Simulation summary

With r²SCAN, we obtain for Hg2SnSiP4 in I-4, tetragonal a dE_g/dP of 87.4 meV/GPa, a calculated bandgap volume deformation potential αV of -6.48 eV, a calculated direct-gap volume deformation potential aV of -6.48 eV and a K of 74.1 GPa.